First-principles data

transition-state theory on r²SCAN+rVV10 (no better than guessing on published processes) run on clean Pt(111) vs. amorphous SiO2 with 4.1 OH/nm², initial uptake of MoCl5 after the inhibitor 3-hexyne (100 Pa; a full layer wherever it stays), precursor at 10 Pa (remark: this method missed its lab check on sticking probabilities; first steps on ideal surfaces, not a film's selectivity; one patch of a glass that a learned potential made; the limits are for a further step that takes 1 s or no time; the slab has a lower form; this approach missed its lab check on selectivity; uptake on Pt(111) is rough; uptake on SiO2 may be too low) finished: lower bound on the uptake rate on Pt(111) relative to that on SiO2 at 250 °C, as log10 = -21.5, lower bound on the uptake rate on Pt(111) relative to that on SiO2 at 400 °C, as log10 = -19.7, lower bound on the uptake rate on Pt(111) relative to that on SiO2 at 550 °C, as log10 = -18.5, upper bound for the uptake rate on Pt(111) relative to that on SiO2, as log10, at 250 °C = 1.0, upper bound for the uptake rate on Pt(111) relative to that on SiO2, as log10, at 400 °C = -9.7, upper bound for the uptake rate on Pt(111) relative to that on SiO2, as log10, at 550 °C = -8.1